DFT results

According to r²SCAN, tetragonal Li2TlAlSe4 (space group I-4) (-3% (001) biaxial strain, out-of-plane dimension fixed) has a static dielectric constant of 10. At the r²SCAN level, triclinic TlPS2Se2 (space group P1) shows a static dielectric constant of 13.